First-principles data

Formula & System & Functional & Remark & Result \\
\hline
amorphous Ga-Zn oxide (Ga:Zn = 2:1) & Zn atom (bonded to 4 O; 2.60 Å from the defect) at interstitial H (charge +1; as a hydroxyl; nearest metals Ga at 2.3 Å, Ga at 2.4 Å, Ga at 2.6 Å, Zn at 2.6 Å and Zn at 3.0 Å) & DFT-r2SCAN & such values missed their lab check; a learned potential made the glass & ⁶⁷Zn quadrupole coupling constant (C_Q) 25.4 MHz; quadrupolar asymmetry parameter η$_{Q}$ 0.24 \\
non-crystalline In–Ga–Zn oxide with [In]:[Ga]:[Zn] = 1:2:1 & Zn atom (bonded to 4 O; 2.10 Å from the defect) at an O vacancy with one H 3.3 Å away (charge -1; as H on metal; the missing O was bonded to 2 Ga and 1 Zn; the metals nearest to the vacant site are In at 1.5 Å, Ga at 1.8 Å, Zn at 2.1 Å, In at 3.2 Å and Ga at 3.3 Å) & LAK on r2SCAN geometries & such values missed their lab check; a learned potential made the glass; metals trap two of the electrons, and in HSE06 such forms are almost never as stable as charge +1 & ⁶⁷Zn quadrupole coupling constant (C_Q) -34.4 MHz \\
amorphous oxide of Ga and Zn in the atomic ratio 1:1 & Zn atom (bonded to 3 O; to 4 O without the defect; 3.92 Å from the defect) at an O vacancy (charge +2; the missing O was bonded to 2 Ga and 1 Zn; nearest metals Zn at 2.1 Å, Ga at 2.1 Å, Ga at 2.5 Å, Ga at 3.1 Å and Ga at 3.7 Å) & LAK on r2SCAN geometries & such values missed their lab check; a learned potential made the glass; includes a lasting rearrangement of the glass & ⁶⁷Zn quadrupole coupling constant (C_Q) 53.2 MHz \\
amorphous oxide of Ga and Zn in the atomic ratio 1:2 & Zn atom (bonded to 3 O; to 4 O without the defect; 2.12 Å from the defect) at an O vacancy (charge +2; the missing O was bonded to 1 Ga and 2 Zn; nearest metals Zn at 2.1 Å, Zn at 2.1 Å, Ga at 2.5 Å, Zn at 2.9 Å and Zn at 3.3 Å) & DFT-r2SCAN & such values missed their lab check; a learned potential made the glass; includes a lasting rearrangement of the glass & ⁶⁷Zn quadrupole coupling constant (C_Q) 44.4 MHz; quadrupolar asymmetry parameter η$_{Q}$ 0.46 \\
amorphous oxide of In and Zn in the atomic ratio 1:3 & Zn atom (bonded to 4 O; 3.14 Å from the defect) at an O vacancy holding two H (charge 0; as two H on metals; the missing O was bonded to 4 Zn; nearest metals Zn at 1.7 Å, Zn at 2.0 Å, Zn at 2.5 Å, Zn at 3.1 Å and Zn at 3.4 Å) & LAK on r2SCAN geometries & such values missed their lab check; a learned potential made the glass; includes a lasting rearrangement of the glass & ⁶⁷Zn quadrupole coupling constant (C_Q) -24.6 MHz \\
amorphous oxide of In and Zn in the atomic ratio 1:1 & Zn atom (bonded to 4 O; 3.29 Å from the defect) (the higher in coupling of 2 such) at an O vacancy with one H 2.0 Å away (charge -1; as H on metal; the missing O was bonded to 1 In and 3 Zn; the metals nearest to the vacant site are In at 1.6 Å, Zn at 1.9 Å, Zn at 2.1 Å, Zn at 2.6 Å and Zn at 3.3 Å) & HSE06 on r2SCAN geometries & such values missed their lab check; a learned potential made the glass; it may ionize in a larger cell; metals trap two of the electrons, and in HSE06 such forms are almost never as stable as charge +1 & ⁶⁷Zn quadrupole coupling constant (C_Q) 34.5 MHz \\
amorphous oxide of In and Zn in the atomic ratio 1:5 & Zn atom (bonded to 4 O at 1.98 to 2.13 Å), non-defective cell, melt-quench realization 5 & r2SCAN with semicore states & such values missed their lab check; a learned potential made the glass & ⁶⁷Zn quadrupole coupling constant (C_Q) 12.5 MHz \\
non-crystalline In–Ga–Zn oxide with [In]:[Ga]:[Zn] = 5:1:6 & Zn atom (bonded to 4 O; to 5 O without the defect; 2.53 Å from the defect) at an O vacancy (charge +2; the missing O was bonded to 4 Zn; nearest metals Zn at 2.5 Å, Zn at 2.6 Å, Zn at 2.6 Å, Zn at 2.9 Å and Zn at 3.0 Å) & HSE06 on r2SCAN geometries & such values missed their lab check; a learned potential made the glass & ⁶⁷Zn quadrupole coupling constant (C_Q) 43.9 MHz \\
non-crystalline In–Ga–Zn oxide with [In]:[Ga]:[Zn] = 5:1:3 & Zn atom (bonded to 4 O; 2.45 Å from the defect) at interstitial H (charge +1; as a hydroxyl; nearest metals Zn at 2.4 Å, Zn at 2.5 Å, Zn at 2.5 Å, In at 2.6 Å and In at 2.7 Å) & LAK on r2SCAN geometries & such values missed their lab check; a learned potential made the glass; the structure isn't a minimum in HSE06; includes a lasting rearrangement of the glass & ⁶⁷Zn quadrupole coupling constant (C_Q) -22.3 MHz \\
non-crystalline In–Ga–Zn oxide with [In]:[Ga]:[Zn] = 3:1:2 & Zn atom (bonded to 5 O; to 4 O without the defect; 2.51 Å from the defect) at interstitial H (charge -1; as a hydroxyl; nearest metals Zn at 2.4 Å, Zn at 2.5 Å, Ga at 2.9 Å, Ga at 3.2 Å and In at 3.3 Å) & HSE06 on r2SCAN geometries & such values missed their lab check; a learned potential made the glass; it may ionize in a larger cell; metals trap two of the electrons, and in HSE06 such forms are almost never as stable as charge +1; includes a lasting rearrangement of the glass & ⁶⁷Zn quadrupole coupling constant (C_Q) 25.4 MHz \\
amorphous In-Ga-Zn oxide (In:Ga:Zn = 2:1:3) & Zn atom (bonded to 4 O; 2.49 Å from the defect) at interstitial H (charge -1; as H on metal; nearest metals Zn at 1.7 Å, Zn at 1.9 Å, Zn at 2.5 Å, Zn at 2.8 Å and Zn at 3.1 Å) & LAK on r2SCAN geometries & such values missed their lab check; a learned potential made the glass; usually not the lowest form at this charge; includes a lasting rearrangement of the glass & ⁶⁷Zn quadrupole coupling constant (C_Q) -16.0 MHz \\
amorphous In-Zn oxide (In:Zn = 1:2) & Zn atom (bonded to 4 O at 1.94 to 2.02 Å), defect-free, quenched sample 3 & LAK on r2SCAN geometries & such values missed their lab check; a learned potential made the glass & ⁶⁷Zn quadrupole coupling constant (C_Q) 16.9 MHz \\
non-crystalline In–Ga–Zn oxide with [In]:[Ga]:[Zn] = 3:2:1 & Zn atom (bonded to 4 O; 2.47 Å from the defect) at interstitial H (charge -1; as a hydroxyl; nearest metals Zn at 2.2 Å, Zn at 2.4 Å, Zn at 2.5 Å, In at 3.0 Å and In at 3.1 Å) & HSE06 on r2SCAN geometries & such values missed their lab check; a learned potential made the glass; the structure isn't a minimum in HSE06; it may ionize in a larger cell; metals trap two of the electrons, and in HSE06 such forms are almost never as stable as charge +1 & ⁶⁷Zn quadrupole coupling constant (C_Q) 37.3 MHz \\
non-crystalline In–Ga–Zn oxide with [In]:[Ga]:[Zn] = 1:3:6 & Zn atom (bonded to 4 O; 3.42 Å from the defect) at an O vacancy holding one H (charge -1; as H on metal; the missing O was bonded to 1 Ga and 3 Zn; nearest metals Zn at 1.7 Å, Ga at 1.8 Å, Zn at 2.1 Å, Zn at 2.1 Å and Ga at 3.4 Å) & HSE06 on r2SCAN geometries & such values missed their lab check; a learned potential made the glass; it may ionize in a larger cell; metals trap two of the electrons, and in HSE06 such forms are almost never as stable as charge +1 & ⁶⁷Zn quadrupole coupling constant (C_Q) -34.9 MHz \\
amorphous Ga-Zn oxide (Ga:Zn = 1:5) & Zn atom (bonded to 4 O at 1.97 to 2.02 Å), defect-free, quenched sample 7 & LAK on r2SCAN geometries & such values missed their lab check; a learned potential made the glass & ⁶⁷Zn quadrupole coupling constant (C_Q) 19.8 MHz \\
non-crystalline In–Ga–Zn oxide with [In]:[Ga]:[Zn] = 4:1:1 & Zn atom (bonded to 3 O; to 4 O without the defect; 2.52 Å from the defect) at an O vacancy holding one H (charge +1; as H on metal; the missing O was bonded to 3 In and 1 Zn; nearest metals In at 2.2 Å, In at 2.3 Å, Zn at 2.5 Å, In at 2.6 Å and Ga at 3.3 Å) & LAK on r2SCAN geometries & such values missed their lab check; a learned potential made the glass & ⁶⁷Zn quadrupole coupling constant (C_Q) 55.5 MHz \\
non-crystalline In–Ga–Zn oxide with [In]:[Ga]:[Zn] = 2:3:1 & Zn atom (bonded to 4 O; 3.90 Å from the defect) at interstitial H (charge -1; as a hydroxyl; nearest metals Zn at 2.4 Å, Ga at 2.6 Å, In at 2.7 Å, In at 2.8 Å and Ga at 3.0 Å) & HSE06 on r2SCAN geometries & such values missed their lab check; a learned potential made the glass; it may ionize in a larger cell; metals trap two of the electrons, and in HSE06 such forms are almost never as stable as charge +1; the sign means little, as η is near 1 & ⁶⁷Zn quadrupole coupling constant (C_Q) -15.3 MHz \\
amorphous In-Ga-Zn oxide (In:Ga:Zn = 1:3:2) & Zn atom (bonded to 4 O; to 5 O without the defect; 2.53 Å from the defect) at an O vacancy (charge +2; the missing O was bonded to 1 In, 1 Ga and 2 Zn; nearest metals Ga at 2.0 Å, Zn at 2.1 Å, Zn at 2.5 Å, In at 2.7 Å and Ga at 3.5 Å) & DFT-r2SCAN & such values missed their lab check; a learned potential made the glass; includes a lasting rearrangement of the glass & ⁶⁷Zn quadrupole coupling constant (C_Q) -18.7 MHz; quadrupolar asymmetry parameter η$_{Q}$ 0.59 \\
non-crystalline In–Ga–Zn oxide with [In]:[Ga]:[Zn] = 3:1:1 & Zn atom (bonded to 4 O; 3.98 Å from the defect) at an O vacancy holding one H (charge -1; as H on metal; the missing O was bonded to 2 In, 1 Ga and 1 Zn; nearest metals Zn at 2.0 Å, Ga at 2.1 Å, In at 2.3 Å, In at 2.5 Å and In at 3.2 Å) & HSE06 on r2SCAN geometries & such values missed their lab check; a learned potential made the glass; it may ionize in a larger cell; metals trap two of the electrons, and in HSE06 such forms are almost never as stable as charge +1 & ⁶⁷Zn quadrupole coupling constant (C_Q) 8.5 MHz \\
amorphous oxide of In and Zn in the atomic ratio 2:1 & Zn atom (bonded to 4 O; 3.66 Å from the defect) at an O vacancy holding two H (charge +2; as one H on metal and a hydroxyl; the missing O was bonded to 1 In and 2 Zn; nearest metals Zn at 1.7 Å, In at 2.1 Å, Zn at 2.5 Å, In at 3.4 Å and In at 3.5 Å) & HSE06 on r2SCAN geometries & such values missed their lab check; a learned potential made the glass & ⁶⁷Zn quadrupole coupling constant (C_Q) -14.1 MHz \\
amorphous InGaZnO4 of low density (5.24 g/cm³) & Zn atom (neighbours O at 1.88, 1.89 and 1.93 Å; nearest metal Ga at 3.07 Å; 2.64 Å from the defect) at an O vacancy (charge +2; the missing O was bonded to 1 In, 1 Ga and 1 Zn; nearest metals Ga at 2.4 Å, In at 2.5 Å, Zn at 2.6 Å, Ga at 2.8 Å and Zn at 3.3 Å) & LAK on r2SCAN geometries & such values missed their lab check; a learned potential made the glass & ⁶⁷Zn quadrupole coupling constant (C_Q) 56.8 MHz; quadrupolar asymmetry parameter η$_{Q}$ 0.13 \\